Calculated properties

With PBEsol on HSE06 geometries, we obtain for substitutional N on the O site adjacent to substitutional F on the O site (N_O–F_O) in monoclinic HfO2 [P2_1/c, monoclinic] (charge -1, spin 1/2, on the O site with 4 Hf at a mean 2.20 Å and the O site with 3 Hf at a mean 2.08 Å, about C1 symmetry, nucleus: Hf with 7 O at 2.04 to 2.24 Å, 3.53 Å from the atom with the most spin) (remark: hardly checked against measurements for such a metal; the orbital term is left out, and may be large; the isotropic part lacks core polarization) an isotropic component of the ¹⁷⁷Hf hyperfine tensor of 10.2 MHz and a ¹⁷⁷Hf anisotropic hyperfine parameter b (A∥ = a + 2b) of -0.41 MHz.